Computed values

When a B-on-C substitution complexed with a B-on-Si substitution in 3C-carborundum (3C polytype, charge +1, spin 1/2, about Cs symmetry, nucleus: Si with 3 C at 1.87 to 1.90 Å and 1 B at 1.93 Å, 1.93 Å from the atom with the most spin) is calculated with PBEsol on HSE06 geometries (remark: probably depends on the cell's size; the isotropic part lacks core polarization), the ²⁹Si isotropic hyperfine coupling constant is 10.1 MHz and the axial spin-dipolar term b of the ²⁹Si A-tensor (A∥ = a_iso + 2b) is 0.51 MHz.
We ran HSE06 on a substitutional Au dopant complexed with a substitutional Ge dopant in c-elemental silicon (charge 0, spin 3/2, about C3v symmetry, nucleus: Si with 3 Si at 2.34 Å and 1 Au at 2.42 Å, 2.42 Å from the atom with the most spin, mean of 3 alike) (remark: the ground state is unsure; the isotropic part lacks core polarization) and found that its ²⁹Si isotropic hyperfine coupling constant is -34.2 MHz and its axial spin-dipolar term b of the ²⁹Si A-tensor (A∥ = a_iso + 2b) is -11.5 MHz.